Simulation summary

PbAm3I8 [P3m1]; r²SCAN+rVV10; DOS effective mass md* of the conduction band: 0.57 m_e; conduction band effective density of states Nc at 300 K: 1.1e+19 per cm³; energy offset of the next same-spin conduction band: 0.75 eV; exchange splitting between the conduction band minima of the two spin channels: 0.00 eV; hole effective mass: 3.3 m_e; hole density-of-states effective mass: 3.3 m_e
Br2Ge2O [C2/m, no. 12]; r²SCAN+rVV10; DOS effective mass md* of the conduction band: 1.9 m_e; conduction band effective density of states Nc at 300 K: 6.8e+19 per cm³; splitting between the lowest and second-lowest conduction bands: 0.08 eV; hole effective mass: 0.70 m_e; hole density-of-states effective mass: 1.7 m_e; NV (300 K): 5.3e+19 per cm³